layer of Ti adatoms on the Al-terminated (110) surface of Al$_3$Ti (slab cell with a surface area of 1.4 nm²) was studied in RPBE//rev-vdW-DF2 (remark: not checked against measurements; lies above a mixture of thinner and denser layers in rev-vdW-DF2; may include the slab's own magnetism; the program warned about an electronic state), where its ΔE$_f$ per adsorbate at 11.4 nm^-2 vs. Ti(s), mean equals 0.25 eV.
N(CH$_3$)$_2$(ads) on CoAl(110), mixed Al–Co termination (slab cell with a surface area of 0.91 nm²) was studied in r2SCAN+rVV10//rev-vdW-DF2 (remark: not checked against measurements; the program warned about an electronic state; the slab's lower magnetic state isn't used), where its average formation energy ΔE$_{form}$ per adsorbed species at 5.5 adsorbates/nm², with gaseous CH$_4$, NH$_3$ and H$_2$ as references equals 1.92 eV.